First-principles data

Crystal	Case	Functional	Remark	Result
NbSi₂(101̄2) slab with one Hf atom substituted at the Nb site 0.7 Å below its Si-terminated surface	-	rev-vdW-DF2	-	z(Hf) − z(top atoms of clean surface) -0.58 Å; Hf displacement from the ideal lattice site 0.17 Å; shortest d(Hf–Si) 2.64 Å; net Bader charge of Hf 1.25 e; greatest distance moved by a host atom 0.15 Å
substitutional Hf at a lattice site 4.6 Å below the stepped Ir(211) surface	-	rev-vdW-DF2	-	z(Hf) − z(top atoms of clean surface) -4.57 Å; Hf displacement from the ideal lattice site 0.03 Å; shortest d(Hf–Ir) 2.74 Å; net Bader charge of Hf 1.62 e; greatest distance moved by a host atom 0.07 Å
Hf in place of one W atom 4.6 Å below the W(100) surface	-	rev-vdW-DF2	-	z(Hf) − z(top atoms of clean surface) -4.63 Å; Hf displacement from the ideal lattice site 0.02 Å; shortest d(Hf–W) 2.76 Å; net Bader charge of Hf 1.10 e; greatest distance moved by a host atom 0.05 Å
IrSi(011) slab with one Hf atom substituted at the Ir site 3.5 Å below its Si-terminated surface	axes b < a < c	rev-vdW-DF2	a whole plane shifted sideways, so it may depend on the slab's size	z(Hf) − z(top atoms of clean surface) -3.25 Å; Hf displacement from the ideal lattice site 0.29 Å; shortest d(Hf–Si) 2.64 Å; shortest d(Hf–Ir) 2.69 Å; net Bader charge of Hf 1.54 e; greatest distance moved by a host atom 0.47 Å